Simulation summary

Q: What does r2SCAN give for InH₂F (P4/mmm) (uniaxial strain ∥ [001]: +1.5%)?
A: The density of states within about 0.2 eV of the Fermi level is 0.058 states/eV per atom, the energy relative to the unstrained cell is 2.216 meV/atom and the uniaxial stress, positive in tension is 3.368 GPa.